Simulation summary

At the r2SCAN-D4//ωB97X-D3(BJ) level, the gas-phase dissociative electron attachment e⁻ + LaCl3(NCMe) → LaCl2(NCMe) + Cl⁻ (NCMe: acetonitrile) (remark: not checked against measurements) shows a thermochemical threshold energy at 0 K of 1.33 eV.
According to ωB97M-V/SMD//B3LYP-D4 with 12 explicit outer waters, the reaction [CaF(H2O)7]⁺ ⇌ [CaF(OH)(H2O)5] + H2O + H⁺ in aqueous solution (remark: this method missed its lab check; the method's mean absolute error on like measurements is 1.6 log units) has a pKa at 25 °C of 12.0 and a standard Gibbs energy of reaction at 25 °C of 68.8 kJ/mol.